Simulation summary

formula; symmetry; functional; G_VRH [GPa]; VRH Young's modulus [GPa]; ω_max(Γ) of the simulation cell [cm⁻¹]; ΔH_mix relative to Cd4ZnS5 (I-4) and Cd4ZnSe5 (I-4) [meV/atom]; Hill-averaged Poisson ratio; isotropic aggregate V_P [km/s]
Cd4ZnSe2S3; P1; PET-OMat-S (machine-learned potential); 19.17; 51.16; 277.9; 3.896; 0.335; 3.978